Simulation summary

| compound | symmetry | case | functional | remark | energy of formation [eV] |
|---|---|---|---|---|---|
| lutetium pyrosilicate | C2/m | neutral O interstitial (O_{i}), 33-atom simulation cell, with respect to the elemental phases | RPBE | doubtful: it includes the strain energy of another functional's geometry | 2.1 |
| Mg4CdCuO6 | P2/m | neutral O monovacancy (VO) (site 3 of 4), 24-atom simulation cell, with respect to the elemental phases | SevenNet-0 (machine-learned potential) | - | 5.2 |
| In2Al2PAs3 | R3m | neutral P-on-Al antisite (next to 1 As and 3 P), 32-atom cell, from the pure elements | PET-OMat-S (machine-learned potential) | - | 2.4 |
| B2AsSb | R3m | neutral Sb vacancy, 28-atom cell, from the pure elements | PET-OMat-S (machine-learned potential) | - | 4.7 |
| pyrochlore indium germanate | - | neutral Ge monovacancy (VGe), 44-atom simulation cell, with respect to the elemental phases | DFT-r2SCAN | - | 12.1 |
| GaScO3 | Cm | neutral O vacancy (next to 1 Ga and 2 Sc), 30-atom cell, from the pure elements | DFT-r2SCAN | - | 5.7 |
| ordered Al0.75In0.25Sb | P-43m | neutral O in an interstitial position (O_{i}), 32-atom simulation cell, with respect to the elemental phases | revPBE+D3 | doubtful: it includes the strain energy of another functional's geometry | -1.5 |
| cobalt aluminate | Fd-3m | neutral Al monovacancy (VAl), 28-atom simulation cell, with respect to the elemental phases | DFT-PBEsol | doubtful | 7.4 |
| ordered In0.75Ga0.25Se | P3m1 | neutral H in an interstitial position (H_{i}), 32-atom simulation cell, with respect to the elemental phases | PBE+D4 | doubtful: it includes the strain energy of another functional's geometry | 1.4 |
| GaAl2N3 | Cm | neutral N vacancy (site 1 of 6), 36-atom cell, from the pure elements | DFT-PBEsol | - | 4.4 |
| wurtzite cadmium telluride | - | neutral H in an interstitial position (H_{i}), 36-atom cell, Te-rich growth conditions | MACE-MPA-0 (machine-learned potential) | - | 1.3 |
| yttrium oxyselenide | P-3m1 | neutral Cu in an interstitial position (Cu_{i}), 30-atom simulation cell, with respect to the elemental phases | SevenNet-0 (machine-learned potential) | - | 1.7 |